Q: What does DFT-HSE06 give for the (100) surface of CdZnSe₂ [P4̄m2] (outermost layer ZnSe, subsurface CdSe, from the bulk band edges)?
A: The E_vac − E_CBM is 4.42 eV.

Task: estimate the r2SCAN with HSE06 band edges result for La on Ca's site in CaAlSiO4F [C2/c] (in the growth that favours it most) (remark: further charges may be stable).
Answer: E_form at the VBM (q = +1) -3.71 eV and E_form at the VBM (q = -1) 9.82 eV

Task: estimate the DFT-r2SCAN result for the (101̄0) surface of HfCoGa [P6̄2m] (outermost layer Ga, subsurface Co and, on the other side, outermost layer HfCoGa, subsurface Ga).
Answer: average surface energy of the two slab faces 2.17 J m-2 and average of the principal surface stresses (mean of both faces, tension positive) 2.1 N/m

Q: What does DFT-HSE06 give for the (101) surface of Sc₂VO₄(AsO₄) [I4̄m2] (outermost layer Sc, subsurface 2 O, O and VO, from the bulk band edges)?
A: The ionization energy is 7.53 eV.